Simulation summary

Ti(HN(CH3)2)(NH2)Cp adsorbed on N/Ti-terminated TiN(100)
functional: RPBE//rev-vdW-DF2
remark: the same calculation in rev-vdW-DF2 missed its lab check
formation energy taking Ti(s), CH4(g), NH3(g) and H2(g) as the reference states: 7.62 eV

Ru(tmm)(CO)2 adsorbed on Ru(10-15), tmm: trimethylenemethane
functional: optB88-vdW//rev-vdW-DF2
remark: the same calculation in rev-vdW-DF2 missed its lab check
formation energy taking Ru(s), CH4(g), H2O(g) and H2(g) as the reference states: 3.84 eV

an interstitial O2 molecule in amorphous InGaZnO4 of low density (4.75 g/cm³), at a site beside a void where it rests at charge 0 as a triplet O2 molecule, with O bonded to no metal, and O bonded to no metal, Fermi level at the conduction band minimum, against O2 gas
functional: hybrid DFT (HSE06)
remark: a learned potential made the glass; not checked against measurements, and a related check on crystals missed; without dispersion; one site in one model
E^f (q = 0): -0.02 eV
E^f (q = -1): -0.90 eV
E^f (q = -2): -1.07 eV

Cl on O's site in amorphous In-Zn oxide (In:Zn = 1:3), mean over sites, Fermi level at the conduction band minimum, against ½Cl2 and ½O2
functional: HISS
remark: a learned potential made the glass; not checked against measurements; the sites that gave a value needn't be typical; some sites trap no further electrons; some of its traps are shallow in r2SCAN, and may ionise in a larger cell
E^f (q = -1): 4.02 eV